DFT results

At the GGA-PBEsol level, the intermetallic Mg3Ir2RhIn3(10-10) surface [P-62m, No. 189] (19.9 Å slab) shows a DOS within ~0.2 eV of E_F of 0.425 states/eV per atom.
At the HSE level, hafnium gallium silicide (Hf4GaSi) [I422, No. 97] shows an E_form of -0.63 eV atom⁻¹.
According to r²SCAN, a Sc_Nb center in A15 AuNb3 (sublattice concentration 1/24) has a ΔE_sub of -0.52 eV.
According to SG4, Al3PdCa2SrGe2 [Amm2, No. 38] has a DOS within ~0.4 eV of E_F of 0.405 states/eV per atom and an energy of mixing ΔE_mix (reference states: Ca3PdAl3Ge2 and Sr3PdAl3Ge2, both in space group P-62m) of 5.226 meV per atom.